Computed values

tetragonal BaMg2As2 [I4/mmm], same cell size and shape as BaMg2P2 by GGA-PBEsol → calculated band gap 0.25 eV
chalcostibite copper antimony disulphide, at 4 gigapascals by sX-LDA → calculated band gap 1.52 eV [measured: CuSbS2 (Pnma): optical gap 1.5 eV (surface oxidised to antimony oxide, optical measurements)]
hexagonal LaRu2Ga3 [P6/mmm] by OFR2 → N(E) within ~0.2 eV of E_F 0.843 states/eV per atom
tetragonal Co3GeAl2 [P4/mmm] by HSEsol → V/N 11.2 Å^3/atom
monoclinic Cs5K3S2Se2 [Cm], uniaxial [100] strain of -2.4% by r²SCAN → static dielectric constant ε_0 6.7
orthorhombic W3Ru [Immm] by optPBE-vdW → N(E) within ~0.2 eV of E_F 0.863 states/eV per atom, average band velocity magnitude at E_F 4.153 10⁵ m/s
orthorhombic MoPt [Pmma] by vdW-DF3-opt2 → N(E) within ~0.2 eV of E_F 0.752 states/eV per atom, average band velocity magnitude at E_F 3.689 10⁵ m/s
orthorhombic PbZnSnTe3 [Imm2], same cell size and shape as PbCdSnTe3 by GGA-PBEsol → N(E) within ~0.2 eV of E_F 0.215 states/eV per atom
trigonal NbTaSi2C4 [P3m1], uniaxial [11-20] strain of -2.4% by HSE → calculated band gap 0.00 eV
orthorhombic LaTa2Ir2 [Fmmm] by r²SCAN → V/N 21.3 Å^3/atom
rhombohedral Zr2AlB6 [R-3m] by HSE → N(E) within ~0.4 eV of E_F 0.131 states/eV per atom
monoclinic InGaTe2 [Cm] by revTPSS (remark: doubtful: it includes the strain energy of another functional's geometry) → enthalpy of formation -0.25 eV/atom
trigonal Ti3STe5 [P3m1] by HISS → N(E) within ~0.2 eV of E_F 0.238 states/eV per atom
trigonal MgZn2S2Te [P3m1], same cell size and shape as CdZn2S2Te by r²SCAN → calculated minimum direct energy gap 0.929 eV
cubic LiScC [F-43m] by mTASK → conduction-band effective mass 0.85 m0
monoclinic Ca7MgSeSTe6 [Pm] by r²SCAN → V/N 36.6 Å^3/atom